Computed values

Q: What does r²SCAN+rVV10 give for a free-standing ZrO2 slab (parent phase: polar orthorhombic Pca21, orientation: (111), cation layers: 3) (polar axis along c, 4 O per surface replaced by 2 F each, per 46 Å² cell) (remark: not checked against measurements; includes the effect of the field from its faces' net charge; it may have no barrier to the lower form; only metastable)?
A: The half the slab's total excess 2D stress along the 7.17 Å lattice vector (tensile positive) is -0.62 N/m, the excess stress per surface transverse to the 7.17 Å cell edge (positive values tensile) is -0.23 N/m and the magnitude of the excess stress σxy per face (x along the 7.17 Å cell edge) is 0.12 N/m.